{"formula": "Tl₂MnSnCl₆", "sg": "R3̄", "xc": "r²SCAN+U+rVV10", "Vzz(Tl) [×10²¹ V/m²]": 5.52, "Tl quadrupolar asymmetry parameter ηQ": 0.00, "Vzz(Mn) [×10²¹ V/m²]": 0.33, "Mn quadrupolar asymmetry parameter ηQ": 0.01, "Mn quadrupolar coupling constant CQ (absolute value) [MHz]": 2.65, "highest ν_NQR(Mn) [MHz]": 0.796}
{"formula": "Fe₂Pd₉Sn", "sg": "P4/mmm", "xc": "r2SCAN", "Vzz(Fe) [×10²¹ V/m²]": 0.13, "Fe quadrupolar asymmetry parameter ηQ": 0.00}
{"formula": "Sc2AuAl", "sg": "P4/mmm", "xc": "r2SCAN", "Vzz(Sc) [×10²¹ V/m²]": -1.62, "Sc quadrupolar asymmetry parameter ηQ": 0.86, "Sc quadrupolar coupling constant CQ (absolute value) [MHz]": 8.60, "highest ν_NQR(Sc) [MHz]": 1.70, "Vzz(Al) [×10²¹ V/m²]": -1.58, "Al quadrupolar asymmetry parameter ηQ": 0.00}
{"formula": "LiSrHoSe₃", "sg": "C2/m", "xc": "r²SCAN+rVV10", "Vzz(Li) [×10²¹ V/m²]": -0.11, "Li quadrupolar asymmetry parameter ηQ": 0.36, "Li quadrupolar coupling constant CQ (absolute value) [MHz]": 0.106, "highest ν_NQR(Li) [MHz]": 0.054, "Vzz(Sr) [×10²¹ V/m²]": 3.07, "Sr quadrupolar asymmetry parameter ηQ": 0.03}
{"formula": "Ba₆Au₃Br₂", "sg": "C2/m", "xc": "r2SCAN", "Vzz(Br) [×10²¹ V/m²]": -0.87, "Br quadrupolar asymmetry parameter ηQ": 0.04, "Br quadrupolar coupling constant CQ (absolute value) [MHz]": 6.48, "highest ν_NQR(Br) [MHz]": 3.24}
{"formula": "TlEu(CO₃)₂", "sg": "C2/c", "xc": "r2SCAN", "Vzz(Tl) [×10²¹ V/m²]": -4.17, "Tl quadrupolar asymmetry parameter ηQ": 0.94, "Vzz(C) [×10²¹ V/m²]": 2.84, "C quadrupolar asymmetry parameter ηQ": 0.25}
{"formula": "Cs3Ca2PaS6", "sg": "C2/m", "xc": "r²SCAN+rVV10", "Vzz(Ca) [×10²¹ V/m²]": 1.06, "Ca quadrupolar asymmetry parameter ηQ": 0.21, "Ca quadrupolar coupling constant CQ (absolute value) [MHz]": 1.05, "highest ν_NQR(Ca) [MHz]": 0.223, "Vzz(Pa) [×10²¹ V/m²]": 10.5, "Pa quadrupolar asymmetry parameter ηQ": 0.17}
{"formula": "SrTeO₃·H₂O", "sg": "P2₁/c", "xc": "r²SCAN+rVV10", "Vzz(Sr) [×10²¹ V/m²]": 4.66, "Sr quadrupolar asymmetry parameter ηQ": 0.50, "Sr quadrupolar coupling constant CQ (absolute value) [MHz]": 34.4, "highest ν_NQR(Sr) [MHz]": 5.61, "Vzz(Te) [×10²¹ V/m²]": -45.5, "Te quadrupolar asymmetry parameter ηQ": 0.07}
{"formula": "CrTi₂S₆", "sg": "C2/m", "xc": "r²SCAN+rVV10", "Vzz(Cr) [×10²¹ V/m²]": -3.15, "Cr quadrupolar asymmetry parameter ηQ": 0.89, "Cr quadrupolar coupling constant CQ (absolute value) [MHz]": 11.4, "highest ν_NQR(Cr) [MHz]": 6.43, "Vzz(Ti) [×10²¹ V/m²]": -2.24, "Ti quadrupolar asymmetry parameter ηQ": 0.13}
{"formula": "Mg2Rh5InSi2", "sg": "P4/mbm", "xc": "r2SCAN", "Vzz(Mg) [×10²¹ V/m²]": 0.64, "Mg quadrupolar asymmetry parameter ηQ": 0.89, "Mg quadrupolar coupling constant CQ (absolute value) [MHz]": 3.09, "highest ν_NQR(Mg) [MHz]": 0.832, "Vzz(In) [×10²¹ V/m²]": 3.36, "In quadrupolar asymmetry parameter ηQ": 0.00}
{"formula": "Ba2SnGe3", "sg": "Fmmm", "xc": "r2SCAN", "Vzz(Sn) [×10²¹ V/m²]": -18.3, "Sn quadrupolar asymmetry parameter ηQ": 0.43}
{"formula": "CuSi₂P₃", "sg": "Cc", "xc": "r2SCAN", "Vzz(Cu) [×10²¹ V/m²]": -1.80, "Cu quadrupolar asymmetry parameter ηQ": 0.96, "Cu quadrupolar coupling constant CQ (absolute value) [MHz]": 9.57, "highest ν_NQR(Cu) [MHz]": 5.46}